First-principles data

formula, space group, system, method, remark, calculated smallest direct gap [eV]
NaAgAl2S4, I-4, -, r2SCAN+rVV10, -, 3.179
Cu6As2O6SeS, "R3, No. 146", -, HSE, doubtful: it relaxed to a cell whose proportions differ from the given one's by over 8%, 1.181
RbK2H2F, "I4/mmm, No. 139", -0.75% biaxial strain parallel to (001), MS1, -, 4.565
NaSr2CsCl6, "R3, No. 146", in the NaSr2TlCl6 lattice, HSE, -, 6.517